DFT results

Compound  Space group  System  Theory  d(Si–Sn) of the most stretched bond at shear strain γ = 0% [Å]  d(Si–Sn) of the most stretched bond at shear strain γ = 1.4% [Å]  d(Si–Sn) of the most stretched bond at shear strain γ = 3.5% [Å]  d(Si–Sn) of the most stretched bond at shear strain γ = 7% [Å]  d(Si–Sn) of the most stretched bond at shear strain γ = 10.5% [Å]  d(Si–Sn) of the most stretched bond at shear strain γ = 14% [Å]
Si  #227  ordered alloy with Sn substituting for 1 of 32 Si atoms, neutral Si31Sn supercell, space group I-43m, (111)[11-2] shear, all other stress components relaxed  DFT (r2SCAN)  2.539  2.543  2.548  2.554  2.560  2.570